SevenNet-0 (machine-learned potential) gives V substituting for Mo in W2MoSi6 (space group C222) (1 in 4) a substitutional energy of -0.01 eV.